First-principles data

monoclinic SnAs2O7 (space group P2_1/c, no. 14) by LDA → ρ 4.944 g/cm^3, mean nearest-neighbour distance 1.764 Å, unit-cell parameter a 6.279 Å, unit-cell parameter b 9.002 Å, unit-cell parameter c 9.108 Å, conventional-cell β 96.79 deg